Within DFT-r2SCAN, 3R-CuFeO2 (remark: the highest polar mode's) is found to have a zone-centre transverse optical phonon frequency of 616 cm⁻¹.
γ-CuBr was studied in B3LYP, where its zone-centre transverse optical phonon frequency equals 107 cm⁻¹. Experimentally, CuBr (F-43m) has a zone-centre TO phonon of 135 cm⁻¹ (zincblende, 40 K).
rocksalt LaS (Fm-3m, No. 225) was studied in MS2, where its zone-centre transverse optical phonon frequency equals 262 cm⁻¹.
Within MS2, c-ZrO2 is found to have a zone-centre transverse optical phonon frequency of 241 cm⁻¹. Experimentally, ZrO2 (Fm-3m) has a zone-centre TO phonon of 354 cm⁻¹ (fluorite).
Within DFT-PBEsol, rocksalt NaI is found to have a zone-centre transverse optical phonon frequency of 118 cm⁻¹. Measurements on it find a zone-centre TO phonon of 117 cm⁻¹ (infrared reflectivity oscillator fit).
Within r2SCAN0, rock-salt EuTe (Fm-3m) is found to have a zone-centre transverse optical phonon frequency of 104 cm⁻¹. When it is measured, the zone-centre TO phonon is 102.3 cm⁻¹ (IR measurements).
beta-MnS (F-43m, No. 216) was studied in revPBE+D3 (remark: D3 may have made this false), where its zone-centre transverse optical phonon frequency equals 320 cm⁻¹.
Within MS2, galena (PbS) (Fm-3m, No. 225) is found to have a zone-centre transverse optical phonon frequency of 63.4 cm⁻¹. Measurements on it find a zone-centre TO phonon of 67 cm⁻¹ (NaCl type, 77 K).
Within revTPSS, rock-salt NaBr (Fm-3m) is found to have a zone-centre transverse optical phonon frequency of 133 cm⁻¹. Measurements on it find a zone-centre TO phonon of 134 cm⁻¹ (infrared reflectivity oscillator fit).
tetragonal BiOI (P4/nmm, No. 129) was studied in B3LYP (remark: it relaxed far from the starting structure; the highest polar mode's), where its zone-centre transverse optical phonon frequency equals 474 cm⁻¹.
Within PET-MAD, harmonic, on a structure that the potential relaxed and DFT didn't, c-Si is found to have a zone-centre transverse optical phonon frequency of 510 cm⁻¹ and a long-wavelength LO phonon frequency ω_LO of 510 cm⁻¹. As measured, it has a zone-centre TO phonon of 520 cm⁻¹ (bulk, zero pressure, Raman) and a zone-centre LO phonon of 508 cm⁻¹ (diamond, 290 K).
zincblende HgSe (F-43m, No. 216) was studied in MS2, where its zone-centre transverse optical phonon frequency equals 113 cm⁻¹. Measurements on HgSe (F-43m) find a zone-centre TO phonon of 130 cm⁻¹.
Within BLYP, NaCl-type SrS is found to have a zone-centre transverse optical phonon frequency of 161 cm⁻¹. In experiments on SrS (Fm-3m), the zone-centre TO phonon is 194 cm⁻¹ (NaCl type).
Within B3LYP, 2H-SnS2 (remark: it relaxed far from the starting structure; the highest polar mode's) is found to have a zone-centre transverse optical phonon frequency of 340 cm⁻¹.
Within rev-vdW-DF2, CsCl-type TlBr (Pm-3m) is found to have a zone-centre transverse optical phonon frequency of 41.3 cm⁻¹. When it is measured, the zone-centre TO phonon is 43 cm⁻¹ (table mostly at 300 K).
zinc-blende GaSb (F-43m) was studied in rVV10, where its zone-centre transverse optical phonon frequency equals 205 cm⁻¹. Experimentally, it has a zone-centre TO phonon of 231 cm⁻¹ (zincblende, single crystal, 300 K, Raman scattering).